formula; space group; case; functional; result
ZrSnTe4; P-3m1; Bi_Te (next to 3 Zr), 25% Bi doping; rev-vdW-DF2; DOS near EF (about ±0.4 eV) 0.641 states/eV per atom
zinc-blende ScN; F-43m; Al substituting for Sc, 1 in 16; PET-OMat-S+D3(BJ) (machine-learned potential); substitution energy 0.94 eV